## amorphous HfO2 film surface with an areal OH density of 6.7/nm², reaction O-[C6H11]* + HfCp(NMe2)3 → O-Hf(C5H5)(NMe2)2* + [C6H11]NMe2 (HfCp(NMe2)3 = (cyclopentadienyl)tris(dimethylamido)hafnium) at a full inhibitor layer of 3-hexyne (bound by hexyne + H* → C6H11*; 2.5 per nm²), cell footprint 1.19 nm²
optB88-vdW//r²SCAN+rVV10 results
remark: not checked against measurements; one patch of a glass that a learned potential made; the separated products may be too high
ΔE_rxn (separated reactants → separated products): -0.25 eV

## surface reaction CH3I_ads → CH3_ads + I_ads on RhAl(110), Al/Rh termination
optB88-vdW//rev-vdW-DF2 results
remark: not checked against measurements
reaction energy with each species adsorbed separately: -1.12 eV

## clean W(110) surface, reaction HfCp(NMe2)3 → C11H22HfN3* + H* (by C-H scission; HfCp(NMe2)3 = (cyclopentadienyl)tris(dimethylamido)hafnium) at a full inhibitor layer of ethanethiol (bound by EtSH → C2H5S* + ½ H2; 6.1 per nm²), cell footprint 1.48 nm²
optB88-vdW//r²SCAN+rVV10 results
remark: not checked against measurements; a product has no bond to the surface, and might desorb
reaction energy before product desorption, relative to the separated reactants: 0.57 eV

## the reaction Ir(MeCp)(chd)* → Ir(cyclo[C(CH2)CHCHCHCH])(chd)* + H* on Ir(211), chd: 1,3-cyclohexadiene
RPBE//rev-vdW-DF2 results
remark: this method puts whole depositions too far uphill; a pose with a barely broken bond is lower
reaction energy with each species adsorbed separately: -0.93 eV

## surface reaction CH3CH_ads → CH2CH_ads + H_ads on TiN(100), N/Ti termination
optB88-vdW//rev-vdW-DF2 results
remark: not checked against measurements
reaction energy with each species adsorbed separately: 0.34 eV

## Nb(110) clean surface, reaction MoO2Cl2 → MoO2Cl* + Cl* (dissociative adsorption), cell cross-section 1.23 nm² parallel to the surface
RPBE//r²SCAN+rVV10 results
remark: not checked against measurements; other bonds change too
energy of the product relative to the separated reactants: -4.36 eV

## elementary step Al(CH2CHCH2)I2* → AlI2* + CH2CHCH2* on IrAl(110) with mixed Al/Ir termination
r²SCAN+rVV10//rev-vdW-DF2 results
remark: this method puts whole depositions too far uphill
reaction energy with each species adsorbed separately: 0.02 eV

## CCCC(a) → CCC(a) + C(a), TaSi2(10-12), Si termination
rev-vdW-DF2 results
remark: not checked against measurements; the surface itself rearranges
reaction energy with each species adsorbed separately: 0.56 eV

## HfAl2O5 in the amorphous state, reaction Al-O + HF → Al-F + H-O of one molecule with one Al-O bond, at a typical 1.82 Å bond making Al–O–Al angles of 98° and 132°, target Al bonded to 5 O, leaving O to 3 Al
r²SCAN on r²SCAN+rVV10 geometries results
remark: the same calculation in r2SCAN+rVV10 missed its lab check on reaction energies; a learned potential made the glass; other bonds change too; the search is unsure in glasses with a metal; the molecule splits at another bond first; the attacked bond doesn't fully break
ΔE_rxn (vs. free molecule + empty glass, negative = favourable): -0.17 eV

## reaction CHCHC(C(C)(CH))CHCHC* → CHCHCCHCHC* + CHCC* on Ru(10-11)
r²SCAN+rVV10//rev-vdW-DF2 results
remark: not checked against measurements
reaction energy with each species adsorbed separately: -0.67 eV

## reaction SiH2I* → SiHI* + H* on Ru/Si-terminated CsCl-type RuSi(110)
r²SCAN+rVV10//rev-vdW-DF2 results
remark: not checked against measurements
reaction energy with each species adsorbed separately: 0.27 eV

## hydroxylated bixbyite In2O3(111), OH_br density = 3.4 nm⁻² (br = bridging), reaction O-H* + O-InMe2* → (O)2InMe* + CH4 (later ligand exchange; following O-H* + InMe3 → O-InMe2* + CH4; the grafted In is bonded to one O and one OH of the surface), cell cross-section 1.78 nm² parallel to the surface
RPBE//r²SCAN+rVV10 results
remark: not checked against measurements
overall reaction energy, products separated: 0.33 eV
reaction energy to infinitely separated products (best site among those sampled): 0.08 eV
reaction energy ΔE before by-product desorption, products adsorbed: 0.45 eV
desorption energy of the gas-phase product: -0.12 eV

## the reaction CH3C* → CH3* + C* on Mo(321)
RPBE//rev-vdW-DF2 results
remark: not checked against measurements
reaction energy with each species adsorbed separately: -0.34 eV

## surface reaction Si3H8* + Cl* → SiH3SiH2SiH2* + HCl* on the Si-terminated NbSi2(10-12) surface
r²SCAN+rVV10//rev-vdW-DF2 results
remark: not checked against measurements
reaction energy with each species adsorbed separately: 0.97 eV

## reaction Cu(hfac)* → Cu* + hfac* on Cu(111), hfac: hexafluoroacetylacetonate
rev-vdW-DF2 results
remark: this method puts whole depositions too far uphill
reaction energy with each species adsorbed separately: 0.62 eV

## hydroxylated m-ZrO2(-111) with 4.5 bridging OH/nm², reaction C5H13O2Si* + H* → C3H8 + C2H6O2Si* at a full inhibitor layer of trimethoxy(propyl)silane (bound by Si(nPr)(OMe)3 + H* → SiC5H13O2* + CH4O; 2.3 per nm²), cell footprint 1.33 nm²
HSE06-D3(BJ)//r²SCAN+rVV10 results
remark: r2SCAN+rVV10 missed its lab check on layers' densities and losses; other bonds change too
reaction energy after desorption of the gaseous product: 0.68 eV

## SiH3(ads) → SiH2(ads) + H(ads) on Si-terminated C54-phase TiSi2(111)
optB88-vdW//rev-vdW-DF2 results
remark: not checked against measurements
reaction energy with each species adsorbed separately: -0.15 eV

## reaction cyclo[CCCHCHCH]* → CHCHCHCC* on Ni/Si-terminated NiSi(111) precovered with 13.0 Si per nm², 1.16 nm² of surface per periodic cell
r²SCAN+rVV10//rev-vdW-DF2 results
remark: not checked against measurements
reaction energy with each species adsorbed separately: 1.14 eV

## Si(100) 2×1 with both atoms of every dimer bearing one F, etch step (*Si)SiF3 + F(g) → *Si• + SiF4(g) (F• breaking the last Si-Si back bond; once the site has reacted with 2 F2), simulation cell with a 1.18 nm² cross-section parallel to the surface
rev-vdW-DF2//r²SCAN+rVV10 results
remark: not checked against measurements; its electronic state is in doubt
reaction energy from the separated reactants to the adsorbed products, before desorption: -4.88 eV
desorption energy of the volatile product: 0.34 eV

## reaction Ni(tmeda)Cl2* + SiI3* → Ni(tmeda)Cl* + SiClI3* on Ni-terminated δ-Ni2Si(100) (axes b < a < c), tmeda: tetramethylethylenediamine
optB88-vdW//rev-vdW-DF2 results
remark: this method puts whole depositions too far uphill
reaction energy with each species adsorbed separately: 0.15 eV

## SiO2(101) surface (α-cristobalite) bearing 4.9 OH/nm² as single silanols, reaction O-SiH(NMe2)2* → O-SiH(NMeCH2)* + HNMe2 (hydrogen transfer between ligands; following O-H* + SiH(NMe2)3 → O-SiH(NMe2)2* + HNMe2; the grafted Si is bonded to one O of the surface), cell cross-section 1.63 nm² parallel to the surface
HSE06-D3(BJ)//r²SCAN+rVV10 results
remark: not checked against measurements; other bonds change too
overall reaction energy, products separated: 2.59 eV
reaction energy ΔE before by-product desorption, products adsorbed: 1.42 eV
desorption energy of the gas-phase product: 1.17 eV

## the reaction CH3* → CH2* + H* on Hf/N-terminated HfN(100)
r²SCAN+rVV10//rev-vdW-DF2 results
remark: not checked against measurements; the program warned about an electronic state
reaction energy with each species adsorbed separately: 0.50 eV

## dissociation step *N2 → 2 *N on the (110) facet of CoAl terminated by both Al and Co
r²SCAN+rVV10//rev-vdW-DF2 results
remark: not checked against measurements; the slab's lower magnetic state isn't used
reaction energy with each species adsorbed separately: -0.88 eV

## surface reaction cyclo[CCHCHCHCHCH](ads) → cyclo[CCCHCHCHCH](ads) + H(ads) on Rh(211)
optB88-vdW//rev-vdW-DF2 results
remark: not checked against measurements
reaction energy with each species adsorbed separately: 0.15 eV